LiRhSe2 (#164) by DFT (r2SCAN) -> harmonic average of the effective mass of holes over crystal directions 0.862 m_0
CClN (P4/nmm) by DFT (LDA) (remark: doubtful) -> harmonic average of the effective mass of holes over crystal directions 3.600 m_0
lead carbonate (#59), external pressure of 4 GPa by rev-vdW-DF2 (remark: doubtful) -> harmonic average of the effective mass of holes over crystal directions 2.571 m_0
C16H4Br4N4 (#2) by rVV10 (remark: doubtful) -> harmonic average of the effective mass of holes over crystal directions 0.972 m_0
Pb3STeSe (C2/m), +2.4% biaxial strain in the (100) plane, other dimensions held by r2SCAN+rVV10 (remark: doubtful) -> harmonic average of the effective mass of holes over crystal directions 0.158 m_0
CH6BF4N3 (#160), external pressure of 1 GPa by mTASK (remark: doubtful) -> harmonic average of the effective mass of holes over crystal directions 4.625 m_0
Zr2SiGeO8 (#119) by DFT (r2SCAN) -> harmonic average of the effective mass of holes over crystal directions 2.673 m_0, median photon energy hν for optical transitions 9.267 eV
gallium antimonate (#12) by SCAN (remark: doubtful) -> harmonic average of the effective mass of holes over crystal directions 6.229 m_0